| formula | case | functional | remark | result |
|---|---|---|---|---|
| amorphous In-Ga-O with In:Ga = 2:1 | Ga atom (bonded to 4 O; 3.45 Å from the defect) at an O vacancy holding one H (charge +1; as H on metal; the missing O was bonded to 2 In and 2 Ga; nearest metals Ga at 1.8 Å, Ga at 2.6 Å, In at 2.7 Å, Ga at 3.5 Å and Ga at 3.5 Å) | r2SCAN meta-GGA | such values missed their lab check; a learned potential made the glass; includes a lasting rearrangement of the glass | ⁷¹Ga QCC (C_Q) 14.6 MHz; η (EFG) 0.88 |
| amorphous In-Ga-O with In:Ga = 1:5 | Ga atom (neighbours O at 1.90, 1.93, 1.94 and 1.99 Å; H at 1.67 Å; nearest metal Ga at 2.94 Å; 1.67 Å from the defect) at an O vacancy holding two H (charge 0; as two H on metals; the missing O was bonded to 3 Ga; nearest metals Ga at 2.0 Å, Ga at 2.1 Å, Ga at 2.5 Å, Ga at 3.4 Å and In at 3.5 Å) | HSE06 on r2SCAN geometries | such values missed their lab check; a learned potential made the glass | ⁷¹Ga QCC (C_Q) 15.4 MHz; η (EFG) 0.30 |
| amorphous 2:1:3 indium-gallium-zinc oxide | Ga atom (bonded to 4 O at 1.81 to 1.89 Å), quenched structure 6, no defects | r2SCAN meta-GGA | such values missed their lab check; a learned potential made the glass | ⁷¹Ga QCC (C_Q) 15.3 MHz; η (EFG) 0.28 |
| amorphous InGaZnO4 of low density (5.53 g/cm³) | Ga atom (bonded to 5 O; 3.79 Å from the defect) at two interstitial H from a split H2 (charge 0; as one H on metal and a hydroxyl; the metals nearest to either H are Zn at 1.6 Å, Ga at 2.4 Å, Zn at 2.5 Å, Ga at 2.6 Å and Zn at 2.7 Å) | HSE06 on r2SCAN geometries | such values missed their lab check; a learned potential made the glass | ⁷¹Ga QCC (C_Q) 22.1 MHz |
| amorphous Ga-Zn-O with Ga:Zn = 2:1 | Ga atom (bonded to 5 O; 3.61 Å from the defect) at interstitial H (charge -1; as H on metal; nearest metals Ga at 1.7 Å, Ga at 1.8 Å, Zn at 2.7 Å, Zn at 3.0 Å and Ga at 3.1 Å) | LAK on r2SCAN geometries | such values missed their lab check; a learned potential made the glass; usually not the lowest form at this charge | ⁷¹Ga QCC (C_Q) 25.4 MHz |
| amorphous 1:3:6 indium-gallium-zinc oxide | Ga atom (with a share of the trapped electrons; neighbours O at 1.89, 1.93 and 1.94 Å; nearest metal Zn at 2.36 Å; 2.61 Å from the defect) at interstitial H (charge -1; as a hydroxyl; nearest metals Zn at 2.4 Å, Ga at 2.4 Å, Ga at 2.6 Å, Ga at 2.8 Å and Zn at 3.1 Å) | HSE06 on r2SCAN geometries | such values missed their lab check; a learned potential made the glass; metals trap two of the electrons, and in HSE06 such forms are almost never as stable as charge +1 | ⁷¹Ga QCC (C_Q) -28.0 MHz; η (EFG) 0.17 |
| amorphous In-Ga-O with In:Ga = 1:2 | Ga atom (bonded to 4 O at 1.83 to 1.88 Å) (the lower in coupling of 2 such), quenched structure 5, no defects | HSE06 on r2SCAN geometries | such values missed their lab check; a learned potential made the glass | ⁷¹Ga QCC (C_Q) -16.7 MHz |
| amorphous Ga-Zn-O with Ga:Zn = 1:5 | Ga atom (bonded to 4 O at 1.80 to 1.90 Å), quenched structure 6, no defects | HSE06 on r2SCAN geometries | such values missed their lab check; a learned potential made the glass | ⁷¹Ga QCC (C_Q) 19.2 MHz |
| amorphous In-Ga-Zn oxide (In:Ga:Zn = 3:2:1) | Ga atom (bonded to 4 O; 3.06 Å from the defect) at interstitial H (charge -1; as H on metal; nearest metals Zn at 1.6 Å, In at 1.9 Å, In at 2.8 Å, Ga at 3.1 Å and In at 3.4 Å) | r2SCAN meta-GGA | such values missed their lab check; a learned potential made the glass; usually not the lowest form at this charge; includes a lasting rearrangement of the glass | ⁷¹Ga QCC (C_Q) -13.0 MHz; η (EFG) 0.34 |
| a-Ga2O3 | Ga atom (bonded to 5 O; 3.69 Å from the defect) at an O vacancy (charge 0; the missing O was bonded to 3 Ga; nearest metals Ga at 1.6 Å, Ga at 1.8 Å, Ga at 2.1 Å, Ga at 3.1 Å and Ga at 3.3 Å) | HSE06 on r2SCAN geometries | such values missed their lab check; a learned potential made the glass; the sign means little, as η is near 1 | ⁷¹Ga QCC (C_Q) -17.5 MHz |
| amorphous 3:1:1 indium-gallium-zinc oxide | Ga atom (bonded to 5 O at 1.86 to 2.05 Å), quenched structure 5, no defects | r2SCAN meta-GGA | such values missed their lab check; a learned potential made the glass | ⁷¹Ga QCC (C_Q) -6.7 MHz; η (EFG) 0.77 |
| amorphous In-Ga-Zn oxide (In:Ga:Zn = 10:1:1) | Ga atom (bonded to 4 O; 3.06 Å from the defect) at two interstitial H from a split H2 (charge 0; as one H on metal and a hydroxyl; the metals nearest to either H are In at 1.9 Å, In at 2.0 Å, In at 2.5 Å, In at 2.6 Å and In at 2.7 Å) | HSE06 on r2SCAN geometries | such values missed their lab check; a learned potential made the glass | ⁷¹Ga QCC (C_Q) 14.2 MHz |
| amorphous Ga-Zn-O with Ga:Zn = 5:1 | Ga atom (bonded to 5 O; 3.69 Å from the defect) at an O vacancy holding one H (charge +1; as H on metal; the missing O was bonded to 3 Ga; nearest metals Ga at 1.9 Å, Ga at 2.0 Å, Ga at 2.3 Å, Ga at 3.4 Å and Ga at 3.4 Å) | LAK on r2SCAN geometries | such values missed their lab check; a learned potential made the glass | ⁷¹Ga QCC (C_Q) 16.0 MHz |
| amorphous 1:1:2 indium-gallium-zinc oxide | Ga atom (with a share of the trapped electrons; neighbours O at 1.84, 1.98 and 1.98 Å; nearest metal Ga at 2.48 Å; 1.42 Å from the defect) at an O vacancy with one H 2.1 Å away (charge -1; as H on metal; the missing O was bonded to 2 Ga and 1 Zn; the metals nearest to the vacant site are Ga at 1.4 Å, Ga at 1.4 Å, Zn at 2.1 Å, In at 3.1 Å and Zn at 3.1 Å) | LAK on r2SCAN geometries | such values missed their lab check; a learned potential made the glass; metals trap two of the electrons, and in HSE06 such forms are almost never as stable as charge +1 | ⁷¹Ga QCC (C_Q) -33.7 MHz; η (EFG) 0.78 |
| amorphous Ga-Zn-O with Ga:Zn = 1:2 | Ga atom (bonded to 4 O at 1.86 to 1.92 Å), quenched structure 5, no defects | HSE06 on r2SCAN geometries | such values missed their lab check; a learned potential made the glass | ⁷¹Ga QCC (C_Q) 23.4 MHz |
| amorphous 2:3:1 indium-gallium-zinc oxide | Ga atom (bonded to 4 O; 3.51 Å from the defect) at an O vacancy holding two H (charge +2; as one H on metal and a hydroxyl; the missing O was bonded to 2 In and 2 Ga; nearest metals Ga at 1.9 Å, Ga at 2.4 Å, In at 2.5 Å, In at 3.0 Å and In at 3.4 Å) | HSE06 on r2SCAN geometries | such values missed their lab check; a learned potential made the glass | ⁷¹Ga QCC (C_Q) 14.0 MHz |
| amorphous Ga-Zn-O with Ga:Zn = 1:1 | Ga atom (bonded to 4 O; 3.80 Å from the defect) at interstitial H (charge -1; as H on metal; nearest metals Ga at 1.6 Å, Ga at 2.5 Å, Zn at 2.7 Å, Ga at 2.8 Å and Zn at 3.0 Å) | LAK on r2SCAN geometries | such values missed their lab check; a learned potential made the glass; usually not the lowest form at this charge; includes a lasting rearrangement of the glass | ⁷¹Ga QCC (C_Q) 15.0 MHz |
| amorphous In-Ga-Zn oxide (In:Ga:Zn = 5:1:6) | Ga atom (bonded to 4 O; 3.09 Å from the defect) at interstitial H (charge -1; as a hydroxyl; nearest metals In at 2.6 Å, In at 2.6 Å, In at 2.6 Å, Ga at 2.7 Å and Zn at 2.9 Å) | r2SCAN meta-GGA | such values missed their lab check; a learned potential made the glass; it may ionize in a larger cell; metals trap two of the electrons, and in HSE06 such forms are almost never as stable as charge +1; includes a lasting rearrangement of the glass; the sign means little, as η is near 1 | ⁷¹Ga QCC (C_Q) 22.5 MHz; η (EFG) 0.93 |
| amorphous 2:1:2 indium-gallium-zinc oxide | Ga atom (with a share of the trapped electrons; neighbours O at 1.92, 1.94 and 2.01 Å; nearest metal Zn at 2.49 Å; 1.58 Å from the defect) at an O vacancy (charge 0; the missing O was bonded to 2 In, 1 Ga and 1 Zn; nearest metals Zn at 1.5 Å, Ga at 1.6 Å, In at 2.7 Å, In at 2.7 Å and Zn at 3.2 Å) | r2SCAN meta-GGA | such values missed their lab check; a learned potential made the glass | ⁷¹Ga QCC (C_Q) -14.8 MHz; η (EFG) 0.60 |
| amorphous In-Ga-Zn oxide (In:Ga:Zn = 1:2:1) | Ga atom (bonded to 4 O; 2.09 Å from the defect) at an O vacancy with one H 3.9 Å away (charge -1; as H on metal; the missing O was bonded to 2 Ga and 1 Zn; the metals nearest to the vacant site are Ga at 1.3 Å, Ga at 2.1 Å, In at 2.1 Å, Ga at 3.3 Å and Ga at 3.4 Å) | r2SCAN meta-GGA | such values missed their lab check; a learned potential made the glass; metals trap two of the electrons, and in HSE06 such forms are almost never as stable as charge +1 | ⁷¹Ga QCC (C_Q) -11.9 MHz; η (EFG) 0.75 |
| amorphous 1:4:1 indium-gallium-zinc oxide | Ga atom (bonded to 5 O; to 4 O without the defect; 3.35 Å from the defect) at interstitial H (charge -1; as H on metal; nearest metals In at 1.8 Å, Ga at 2.2 Å, Ga at 2.5 Å, Ga at 2.7 Å and In at 2.8 Å) | r2SCAN meta-GGA | such values missed their lab check; a learned potential made the glass; usually not the lowest form at this charge; includes a lasting rearrangement of the glass | ⁷¹Ga QCC (C_Q) 16.0 MHz; η (EFG) 0.45 |
| amorphous 1:3:2 indium-gallium-zinc oxide | Ga atom (neighbours O at 1.86, 1.87 and 1.89 Å; H at 1.53 Å; nearest metal Zn at 2.86 Å; 1.53 Å from the defect) at an O vacancy holding one H (charge -1; as H on metal; the missing O was bonded to 2 Ga and 1 Zn; nearest metals Ga at 1.6 Å, Zn at 1.7 Å, Ga at 1.9 Å, Ga at 2.9 Å and Zn at 3.4 Å) | HSE06 on r2SCAN geometries | such values missed their lab check; a learned potential made the glass; it may ionize in a larger cell; metals trap two of the electrons, and in HSE06 such forms are almost never as stable as charge +1 | ⁷¹Ga QCC (C_Q) -32.8 MHz; η (EFG) 0.52 |